Compound  System  Theory  Quadrupole coupling eQVzz/h of ²⁷Al [MHz]  Field-gradient asymmetry η  Net spin on the atom (in its Voronoi cell) [electrons]  Net s spin on the atom (in its PAW sphere) [electrons]  Net p spin on the atom (in its PAW sphere) [electrons]  Net d spin on the atom (in its PAW sphere) [electrons]
AlN  Al-site C (C_Al), charge +2, spin 1/2, about Cs symmetry, nucleus: Al with 4 N at 1.89 to 1.90 Å, 4.61 Å from the atom with the most spin, mean of 2 alike  HSE06 hybrid DFT  1.65  0.65  0.004  0.001  0.002  0.001
sapphire (Al2O3)  complex formed by a vacancy on the Al sublattice and Al-site Si (V_Al–Si_Al), charge -1, spin 1/2, about C1 symmetry, nucleus: Al with 6 O at 1.86 to 1.94 Å, 1.89 Å from the atom with the most spin  HSE06 hybrid DFT  -3.71  0.64  -0.005  -0.002  -0.004  -0.001